Ti3Te(1 1 1) slab (Pm-3m), d_slab = 7.1 Å by DFT (PBEsol) => E_vac − EF 3.94 eV
SrPdP (P-6m2), (11-20) surface, 6.1 Å film by r²SCAN+D3(BJ)-ATM+SOC => E_vac − EF 3.32 eV
Ir2In3, film, in (0001) orientation,, thickness t ≈ 11 Å by r2SCAN meta-GGA => E_vac − EF 4.48 eV
Hf3Si2, (101) film, about 8 Å thick by DFT (PBEsol) => E_vac − EF 3.83 eV
MnCoNi2(1 0 0) slab (I4/mmm), d_slab = 3.5 Å by HSE06 hybrid DFT => E_vac − EF 4.14 eV
selenium (Se) (Cmcm), (0 1 0) slab, d_slab = 7.8 Å by PBEsol+D3(BJ) => E_vac − EF 4.96 eV; vs measured: Se (phase not stated): work function 5.9 eV (clean surface in vacuum)
LaNiSiN (P4/nmm), (100) surface, 7.6 Å film by r²SCAN+rVV10 => E_vac − EF 2.96 eV
Sc6Sn2O, film, in (0001) orientation,, about 10 Å thick, orientation given in the ordered crystal's axes, with aluminum in place of the outermost scandium by DFT (PBEsol) => E_vac − EF 4.03 eV